Simulation summary

* ordered Ge$_{0.5}$Si$_{0.5}$O$_2$ [P$\bar{3}$m1]: PBE CBM effective mass 0.47 m_0
* Y$_2$ScAlO$_6$ (yttrium scandium aluminum oxide) [P4/mmm], at 10 GPa: PBEsol CBM effective mass 0.46 m_0